Task: estimate the optB88-vdW//rev-vdW-DF2 result for RhH(PF$_{3}$)$_{4}$ adsorbed on PF$_{3}$-precovered Rh(111) with 1.9 PF$_{3}$ per nm² (1.57 nm² cell) (remark: the same calculation in rev-vdW-DF2 missed its lab check on clean surfaces; it binds differently on the clean surface).
Answer: change in adsorbate binding energy from the clean surface (positive = weakened, negative = strengthened) -0.72 eV

Task: estimate the r²SCAN+rVV10//rev-vdW-DF2 result for Mo(CH2CHCH2)4 adsorbed on Mo(110) precovered with 9.1 CO per nm² (1.75 nm² cell) (remark: the same calculation in rev-vdW-DF2 missed its lab check on clean surfaces; includes a transfer of charge that depends on the cell, and is probably overstated; it binds differently on the clean surface).
Answer: change in adsorbate binding energy from the clean surface (positive = weakened, negative = strengthened) 1.91 eV